Computed values

zinc blende BeS, tin-on-beryllium substitution (SnBe), 1-in-27 replacement; DFT-PBEsol; substitution energy 4.78 eV
TiSe2, As substituting for Se in a sheet, 1 in 24; DFT-r2SCAN; a-axis length 3.550 Å; vertical distance between the top and bottom atoms 3.083 Å; average nearest-neighbor distance at the 3-coordinate dopant site 2.523 Å; change in the in-plane area per atom -0.254 %
wolframite-type FeVO4 (P2/c); DFT (LDA) (remark: not the ground state); magnetic moment per atom 0.75 Bohr magnetons per atom
Ca2Pd2Si (Fdd2), neutral palladium antisite on the calcium site (PdCa), 30-atom supercell; DFT-HSE06; DOS within ~0.4 eV of EF 0.249 states/eV per atom
Sr2OTe (Cmcm), antimony-on-tellurium substitution (SbTe), 1-in-8 replacement; HISS (remark: doubtful); calculated largest energy gap near the Fermi level 1.173 eV
Y4Co4InGa (C2); r²SCAN+rVV10; ΔHf -0.29 eV/atom
hexagonal Ta2N (P-31m), neutral nitrogen vacancy (VN) (site 1 of 2), 27-atom supercell; DFT-PBEsol; DOS within ~0.4 eV of EF 0.465 states/eV per atom
Ti2Ir3Sn2 (R3m); DFT-HSE06; calculated E_gap 0.00 eV
Ge5SeS5 (P1); DFT-PBEsol; ΔHf -0.28 eV/atom
Na2SO3 (P-3), fluorine-on-oxygen substitution (FO), 1-in-18 replacement; DFT-r2SCAN; net magnetic moment of the simulation cell (spin only) 1 μ_B; largest atomic spin magnetic moment 0.196 μ_B
Al2AsBi (I-42d), (110) face, 8.5 Å thin film; DFT-r2SCAN; CBM depth below vacuum 3.96 eV
Sn2SSe (Pmc2_1), two-dimensional (2D) nanosheet, 4 ML; HSE06@PBE (remark: doubtful); E_vac − E_VBM 4.61 eV